First-principles data

## VPS4, sheet
DFT-PBEsol results
average distance from each atom to its closest neighbor: 2.110 Å
thickness t measured between outermost atomic centres: 3.754 Å
lattice parameter a: 6.822 Å
cell length b: 11.01 Å
average of the 6 shortest interatomic distances from the V site: 2.409 Å

## MnVAs2 (space group P-3m1), in the MnVSb2 lattice
DFT-PBE results
average distance from each atom to its closest neighbor: 2.726 Å
average of the 6 shortest interatomic distances from the As site: 2.730 Å

## Zr3Al3C5 (space group P63/mmc), in the Ti3Al3C5 lattice
DFT-r2SCAN results
average distance from each atom to its closest neighbor: 2.051 Å
average of the 6 shortest interatomic distances from the Zr site: 2.292 Å

## HgVSe2S, freestanding sheet, in the HgPSe2S lattice
DFT-PBEsol results
average distance from each atom to its closest neighbor: 2.302 Å
thickness t measured between outermost atomic centres: 4.604 Å
average of the 4 shortest interatomic distances from the V site: 2.258 Å

## Hf2ZrSiO8 (space group I-42m), in the Hf2ZrTiO8 lattice
DFT-PBEsol results
average distance from each atom to its closest neighbor: 1.895 Å
average of the 4 shortest interatomic distances from the Si site: 1.681 Å

## LaBa2NbO6 (space group Amm2), in the LaPb2NbO6 lattice
DFT-PBE results
average distance from each atom to its closest neighbor: 2.158 Å
average of the 3 shortest interatomic distances from the Ba site: 2.697 Å

## ZnTlGaO4 (space group R3m), +2% [11-20] uniaxial strain, lateral dimensions fixed
DFT-PBE results
average distance from each atom to its closest neighbor: 2.031 Å
shortest Zn–neighbor distance in the first coordination shell: 2.017 Å
distance from Zn to its farthest first-shell neighbor: 2.059 Å

## HfTaSi2 (space group Pmm2), on the lattice of TiTaSi2
DFT-PBEsol results
average distance from each atom to its closest neighbor: 2.578 Å
average of the 12 shortest interatomic distances from the Hf site: 2.784 Å